Simulation summary

Task: estimate the GGA-PBEsol result for V7Ir (I4/mmm).
Answer: density of states within about 0.2 eV of the Fermi level 0.878 states/eV per atom, shear modulus (Hill average) 83.16 GPa, Young's modulus (Hill average) 222.5 GPa, elastic constant C11 331.8 GPa, elastic constant C12 196.0 GPa and elastic constant C13 158.2 GPa

Task: estimate the mBEEF result for Cd4Pd2GaAl (P-6m2) (on the lattice of Mg4Pd2GaAl).
Answer: density of states within about 0.2 eV of the Fermi level 0.213 states/eV per atom